crystal  system  method  result
w-aluminium nitride  Be-on-Al substitution paired with a Mg-on-Al substitution, charge 0, spin 1, about C1 symmetry, nucleus: Be with 3 N at 1.68 to 1.70 Å, part of the defect, 2.58 Å from the atom with the most spin  DD-PBE0 on HSE06 geometries  isotropic ⁹Be hyperfine coupling a 3.42 MHz; axial ⁹Be hyperfine coupling b (A∥ = a + 2b) -0.43 MHz; quadrupole coupling eQVzz/h of ⁹Be 2.03 MHz; net spin on the atom (in its Voronoi cell) 0.005 electrons
cubic diamond (carbon)  substitutional Be dopant paired with a substitutional Ge dopant, charge -1, spin 1/2, about C3v symmetry, nucleus: Be with 3 C at 1.61 Å and 1 Ge at 1.88 Å, part of the defect, 1.88 Å from the atom with the most spin  HSE06  isotropic ⁹Be hyperfine coupling a -22.6 MHz; axial ⁹Be hyperfine coupling b (A∥ = a + 2b) -4.52 MHz; quadrupole coupling eQVzz/h of ⁹Be 1.92 MHz; field-gradient asymmetry η 0.00; net spin on the atom (in its Voronoi cell) 0.208 electrons; net s spin on the atom (in its PAW sphere) 0.017 electrons
3C-carborundum  Be-on-Si substitution, 3C polytype, charge 0, spin 1, about C2v symmetry, nucleus: Be with 2 C at 1.78 to 1.79 Å, part of the defect, 2.11 Å from the atom with the most spin  PBEsol on HSE06 geometries  isotropic ⁹Be hyperfine coupling a 1.08 MHz; axial ⁹Be hyperfine coupling b (A∥ = a + 2b) 0.54 MHz; quadrupole coupling eQVzz/h of ⁹Be -1.33 MHz; net spin on the atom (in its Voronoi cell) 0.106 electrons